Computed values

Formula & Symmetry & Case & Functional & Remark & Result \\
\hline
bond cleavage in NH3* to yield NH2* and H* on Mo(110) with an acetylacetonate adlayer of 2.3 ligands nm⁻² & - & 1.75 nm² cell, acac: acetylacetonate & rev-vdW-DF2 & this method missed its lab check on clean surfaces' barriers; the layer has a lower arrangement that the search missed; any barrier to entering the layer is left out & energy of the transition state relative to the gas-phase reactant -0.25 eV \\
zircon-type ZrSiO4 & - & Pb incorporated on the Zr sublattice (Pb(Zr)) & r2SCAN with HSE06 band edges & - & highest stable charge 0.00 e; lowest stable charge -2 e \\
monolayer Al2S2Se in the α-In2Se3 structure with atomic sequence S–Al–S–Al–Se from bottom to top & - & top-tetrahedral reversed form strained to the lattice of the bottom-tetrahedral polar form & r²SCAN & not checked against measurements & valence band maximum relative to the vacuum above -5.462 eV; conduction band minimum relative to the vacuum above -2.628 eV \\
alpha-Al2O3 & R-3c, #167 & interstitial Fe atom (Fe(i)), net spin moment: 3 μB for charge +1, 2 μB for charge 0 & HSE06 & such energies were too low in their lab check & vertical emission energy if radiative (electron capture at charge +1) 0.16 eV; vertical photoionization energy (electron release from charge 0) 2.63 eV; vertical emission energy if radiative (hole capture at charge 0) 5.49 eV; vertical photoionization energy (hole release from charge +1) 7.95 eV \\
TaF5 on the CH3CH(CH2)CH3-modified Al3Ta(110) slab (aluminum termination, initial CH3CH(CH2)CH3 surface density 3.6 per nm²) & - & cell cross-section 1.4 nm^2 & rev-vdW-DF2 & the layer rearranges into a higher form than its reference, and a lower one may exist; an adsorbed state may be short-lived & shortest bond from adsorbate Ta to surface Ta 2.84 Å; shortest bond from adsorbate Ta to surface Al 2.90 Å; shortest bond from adsorbate F to surface Al 1.82 Å; longest Ta-F bond length within the adsorbate 2.17 Å \\
glassy SiO_x at x = 1.5 (Si44O66 structural model) & - & reaction Si-Si + HCl → Si-Cl + H-Si of one molecule with one Si-Si bond, low-product site with a 2.42 Å Si–Si bond, target Si bound to 2 O and 2 Si, leaving Si bound to 2 O and 2 Si inclined at 102°, 111° and 117° to the bond & transition-state theory on r2SCAN+rVV10 & not checked against measurements; the glass is a bond-switching model; other bonds change too; the highest of 3 saddles; no tunnelling or back reaction & log10 of the prefactor in s⁻¹ (including the zero-point term, 25 °C) 12.1; log10 of the rate constant in s⁻¹ (once the molecule is beside the bond, 400 °C) -0.6; log10 of the rate per bond in s⁻¹ (in equilibrium with the gas at 1 bar, 400 °C) -6.3; log10 of the prefactor in s⁻¹ (including the zero-point term, 400 °C) 12.0; log10 of the rate constant in s⁻¹ (once the molecule is beside the bond, 900 °C) 4.7; log10 of the rate per bond in s⁻¹ (in equilibrium with the gas at 1 bar, 900 °C) -1.4 \\
zinc-blende GaAs & F-43m & Ir on Ga's site, charge +1, spin 1/2, about C3v symmetry, nucleus: As with 4 Ga at 2.45 to 2.46 Å, 6.22 Å from the atom with the most spin, mean of 3 alike & HSE06 & sensitive to the k-mesh; the isotropic part lacks core polarization; in a test radical the isotropic part was over 25% off the all-electron value & isotropic ⁷⁵As hyperfine coupling a 38.2 MHz; axial ⁷⁵As hyperfine coupling b (A∥ = a + 2b) 5.77 MHz \\
Si0.5Ge0.5(100) surface with OH on the Si atom and H on the Ge atom of every dimer, on alternating sides of the dimer row & - & etch step (*GeH)(*Si)2Si(OH) + HF(g) + H2O(g) → (*GeH)(*Si)SiF(OH) + *SiH + H2O(g) (HF breaking the Si-Si back bond, with H2O as the proton's relay), Si site with initial bond lengths Si–O 1.66 Å, Si–Si 2.35 and 2.36 Å, Si–Ge 2.47 Å, cleavage of the 2.35 Å bond, 1.22 nm² surface cell & RPBE//r2SCAN+rVV10 & r2SCAN+rVV10 missed its lab check on barriers; one random arrangement of the alloy; other bonds change too & activation barrier (from the adsorbed state) 1.78 eV; transition-state energy (relative to the separated reactants) 1.16 eV; reverse barrier (from the adsorbed products) 1.32 eV; overall barrier (largest rise from any state to a later one, desorption included) 1.78 eV \\
RhCl(CO)(a) → RhCl(a) + CO(a) on oxygen-precovered rhodium (211) at 15.0 O nm⁻² & - & cell cross-section 1.07 nm^2 & harmonic transition-state theory on RPBE//rev-vdW-DF2 & the surface itself rearranges; the layer rearranges into a higher form than its reference, and a lower one may exist; an adsorbed state may be short-lived; the search may have missed a lower arrangement of the layer & log10 of the backward rate constant in s⁻¹ (300 °C, per site at unit coverages) 4.6 \\
OH-terminated α-cristobalite SiO2(101) with 4.9 single Si-OH groups per nm² & - & band of the Ta-O stretch of OH bonded to Ta (mixed with the bend of OH bonded to Ta; the higher in wavenumber of 2 such; one mode per cell) at the reacting site before the step Ta-O-H* + HfCl4 → Ta-O-HfCl3* + HCl (earlier: TaCl5 binds at O-H and loses Cl as HCl, then H2O replaces the grafted group's Cl with OH, releasing HCl (four times)), supercell cross-section 1.6 nm² & PBEsol & not checked against measurements; rough, from few k-points & infrared intensity (per cell, summed over both in-plane directions) 170 km/mol \\
LaF3(0001) & - & ligand transfer F* + CCl4 → Cl* + CFCl3, which hands Cl to a top La atom (originally bonded to 9 F), 1.33 nm² cell & r2SCAN+rVV10 & not checked against measurements; other bonds change too & reaction energy (from the separated reactants to the separated products) -0.42 eV; reaction energy (from the separated reactants to the adsorbed products, before desorption) -0.88 eV; desorption energy of the gaseous product 0.47 eV \\
Ru & P63/mmc, #194 & random substitution of ruthenium by hafnium, concentration of 12.0 per 100 host sites & PBEsol & - & typical distance from Hf to the nearest Hf 2.89 Å; typical distance from Hf to the nearest Ru 2.63 Å; typical distance from Ru to the nearest Ru 2.60 Å \\